Simulation summary

Calculations on the first transition state in the aqueous cleavage of the Si-C bond of SiF3-CH3 (a cluster model of a low-k organosilicate) by HF with H3O⁺ (3 further explicit waters, etchant at 1 mol/L, its parts already together, associative path; at this point: Si-F forms) with B3LYP-D4/C-PCM yield a Si-C bond distance (bond to the leaving group) of 1.837 Å, an imag. freq. (abs. value) of 156 cm^-1, a Si-F distance (forming bond) of 2.178 Å and an angle θ between the incipient bond and the bond to the leaving group (LG) of 83 deg.

Calculations on the reaction Si-O + H2 → Si-H + H-O of one molecule with one Si-O bond in Si2N2O (amorphous) (one bond chosen for a low TS, 1.63 Å long, coordination 3 O + 1 N at the attacked Si and 2 Si at the leaving O, angle at that O 120°) with PBE0-D3(BJ) on r²SCAN+rVV10 geometries (remark: a learned potential made the glass; the attacked bond doesn't fully break) yield a calculated Eg(Γ) at the transition state of 6.01 eV and a calculated Eg (supercell, Γ, product state) of 6.02 eV.

Calculations on the recoil ejection of Si from the surface of clean Si(100)-p(2×2) with buckled dimers (kick 25° from the outward normal at a random open azimuth to the Si atom, which has 3 Si-Si bonds to the surface and is outermost, 1.18 nm² cell at 0 K, one trajectory after a recoil of 9.555 eV) with r²SCAN molecular dynamics yield a peak magnitude of the restoring force acting on the Si recoil of 3.30 eV/Å, a height gained by the silicon atom at the force maximum of 1.21 Å, a polar angle of the outgoing velocity as the Si comes free of 66 deg, a parallel kinetic energy E∥ of Si on clearing the surface of 1.70 eV, a kinetic energy Ek of the slab as the silicon atom comes free of the surface of 0.51 eV and a Δr_max of the slab atoms as the ejected Si comes clear of 1.17 Å.

Calculations on an isolated pair of neutral Cd and Xe atoms (lowest electronic state found, spin-unrestricted) with scalar-relativistic r²SCAN yield a total spin squared ⟨S²⟩ at an interatomic distance of 2.4 Å of 0.00, a total spin squared ⟨S²⟩ at an interatomic distance of 2.6 Å of 0.00, a total spin squared ⟨S²⟩ at an interatomic distance of 2.8 Å of 0.00, a total spin squared ⟨S²⟩ at an interatomic distance of 3 Å of 0.00, a total spin squared ⟨S²⟩ at an interatomic distance of 3.25 Å of 0.00 and a total spin squared ⟨S²⟩ at an interatomic distance of 3.5 Å of 0.00.

Calculations on the isolated neutral Co–Au diatomic system (ΔE = E_pair − ΣE_atom, lowest electronic state identified) with scalar-relativistic r²SCAN (remark: not checked against measurements) yield an interaction energy at a separation of 0.35 Å of 7590.2 eV, an interaction energy at a separation of 0.4 Å of 5146.5 eV, an interaction energy at a separation of 0.45 Å of 3616.2 eV, an interaction energy at a separation of 0.5 Å of 2607.5 eV, an interaction energy at a separation of 0.6 Å of 1392.9 eV and an interaction energy at a separation of 0.7 Å of 760.8 eV.

Calculations on FE o-phase ZrO2 (Pca2_1) containing substitutional Y (12.5% of cations, filling adjacent bc cation planes in turn) and compensating O vacancies (3.12% of O sites) (variable-cell relaxation to zero stress, Zr28Y4O62 supercell) with r²SCAN+rVV10 (remark: the polar phase is strongly distorted) yield an average Born effective charge of Y of 4.00 e, an average Born effective charge of Zr of 5.32 e and an average Born effective charge of O of -2.66 e.

Calculations on a complex of an oxygen-site vacancy and a silicon-site vacancy in zircon-type HfSiO4 (charge -1, spin 1/2, about C1 symmetry, nucleus: Hf with 8 O at 1.92 to 2.37 Å, 4.48 Å from the atom with the most spin) with r²SCAN on HSE06 geometries (remark: this charge is never the stable one; the isotropic part lacks core polarization) yield an isotropic component of the ¹⁷⁷Hf hyperfine tensor of 9.00 MHz and a dipolar ¹⁷⁷Hf hyperfine coupling constant T (A∥ = a_iso + 2T) of 0.98 MHz.

With HSE06-D3(BJ)//r²SCAN+rVV10 with a ωB97M-V cluster correction, we obtain for the etch step (*O)3SiF + PF3(g) → (*O)2SiF2 + *OPF2 (PF3 breaking the Si-O back bond) on α-cristobalite SiO2(101) with 4.9 single silanols per nm² (1.63 nm² cell) (remark: not checked against measurements) a binding energy of the reactant to the surface (negative if bound) of -0.30 eV and a product energy relative to the separated reactants of 0.52 eV.

Calculations on a Si atom (bonded to 3 O at 1.62 to 1.71 Å and 1 Hf at 2.99 Å; 1.3 Å from the defect's centre; 0.4 Å into the amorphous SiO2 from the interface) at an O vacancy (charge 0; 0.3 Å into the orthorhombic Hf0.5Zr0.5O2 from the interface) in a stack of interface model of orthorhombic Hf0.5Zr0.5O2(100) on a-SiO2 with r²SCAN ΔSCF on HSE06 geometries (remark: atoms' shifts narrowly missed their lab check; one small model of the interface; the alloy is an ordered stand-in; the frozen core made Si's shifts 12% too large in test molecules) yield a Si 2p BE shift (reference: mean peak position inside the amorphous SiO2, defect absent) of -1.94 eV.

With r²SCAN, we obtain for the 12 O atoms (those within 4 Å of the defect) at an O vacancy (charge +2; the missing O was bonded to 1 In, 2 Ga and 1 Zn; nearest metals In at 2.3 Å, Zn at 2.3 Å, Ga at 2.4 Å, Ga at 2.7 Å and Ga at 2.9 Å) in amorphous InGaZnO4 (remark: not checked against measurements; a learned potential made the glass; includes a lasting rearrangement of the glass; without the cell's charged background, about 0.2 eV higher per unit of positive charge) an initial-state contribution to the mean oxygen 1s binding-energy shift from the same atoms in the absence of the defect of 0.06 eV.

With r²SCAN-D4//ωB97X-D3(BJ), we obtain for gaseous Al(Me-amd) (name: (N,N'-dimethylacetamidinato)aluminium) (remark: not checked against measurements; the ion is at best metastable; a dipole-bound anion wouldn't show in this basis) an AEA of -0.06 eV.

Calculations on a Zn atom (bonded to 4 O; 3.68 Å from the defect) at an O vacancy holding one H (charge +1; as H on metal; the missing O was bonded to 2 In and 2 Zn; nearest metals Zn at 2.0 Å, In at 2.2 Å, Zn at 2.2 Å, In at 2.3 Å and Ga at 3.7 Å) in amorphous oxide with a metal composition of In:Ga:Zn = 5:1:6 with LAK on r²SCAN geometries (remark: such values missed their lab check; a learned potential made the glass) yield a C_Q(⁶⁷Zn) of -17.4 MHz.